DFT results

Calculations on TiNi$_2$Al$_9$ (P$\bar{1}$) with DFT (PBEsol) (remark: doubtful: the cell and its end members may not have kept one structure) yield an enthalpy of mixing ΔH$_{mix}$ from the C2/m end members NiAl$_3$ and TiAl$_3$ of 55.53 meV/atom.

Calculations on SrZn$_2$Al$_2$ (P4/mmm) with MACE-MPA-0 (machine-learned potential) yield an isotropic shear modulus μ (Hill approximation) of 34.94 GPa, an E$_{VRH}$ of 86.00 GPa, an elastic stiffness c11 of 89.58 GPa, an elastic stiffness c12 of 22.23 GPa, an elastic stiffness c13 of 40.01 GPa and an elastic stiffness c33 of 100.2 GPa.

With HSE06 hybrid DFT, we obtain for ordered AlAs$_{0.2}$Sb$_{0.8}$ (R3m) (+1.5% shear strain between [0001] and [11-20]) a lowest optical-branch frequency at the BZ center (negative for an imaginary mode) of 40.70 cm-1.

Calculations on ordered KIn$_{0.5}$Ga$_{0.5}$H$_2$ (Amm2) with DFT-LDA yield a ΔE$_f$ of -0.28 eV atom⁻¹.